DFT results

At the PET-OMat-S (machine-learned potential) level, the (10-10) surface of VIrGa (space group P-62m) (18.6 Å film) shows a specific surface energy of 2.10 J/m2. According to DFT (PBEsol), orthorhombic Co₄Ni(010) (space group Immm) (5.2 Å thick) has a specific surface energy of 2.96 J/m2. According to DFT (r2SCAN), the (001) surface of Ru5AuGa6 (space group Immm) (6.4 Å film) has a specific surface energy of 1.87 J/m2. According to PBEsol+D3(BJ), the (100) surface of Na2TlPO4 (space group I-42m) (11.2 Å film) (remark: doubtful: it includes the strain energy of another functional's geometry) has a specific surface energy of 0.80 J/m2. At the DFT (r2SCAN) level, the (11-20) surface of MgS2 (space group R-3m) (7.9 Å film) shows a specific surface energy of 0.66 J/m2. At the WC level, the (110) surface of Rh4Co5 (space group I4/mmm) (10.8 Å film) (remark: doubtful: it includes the strain energy of another functional's geometry) shows a specific surface energy of 2.54 J/m2. According to N12, the (010) surface of V5Ru6Si (space group Cmmm) (19.0 Å film) (remark: doubtful: it includes the strain energy of another functional's geometry) has a specific surface energy of 2.80 J/m2. At the DFT (PBEsol) level, the (010) surface of Y2IrNi (space group P21/m) (4.1 Å film) shows a specific surface energy of 1.52 J/m2. At the PET-OMat-S (machine-learned potential) level, orthorhombic YCo₂AlC(100) (space group Cmcm) (7.6 Å thick) shows a specific surface energy of 1.83 J/m2. According to DFT (r2SCAN), tetragonal TiTa₄W₅(110) (space group P4/mmm) (9.0 Å thick) has a specific surface energy of 2.92 J/m2. According to hybrid DFT (HSE06), the (010) surface of Mg3PtPd (space group Cmcm) (15.9 Å film) (remark: doubtful: it includes the strain energy of another functional's geometry) has a specific surface energy of 0.60 J/m2. At the DFT (r2SCAN) level, tetragonal La₂AgGa₂(100) (space group P4/mbm) (14.2 Å thick) shows a specific surface energy of 1.02 J/m2.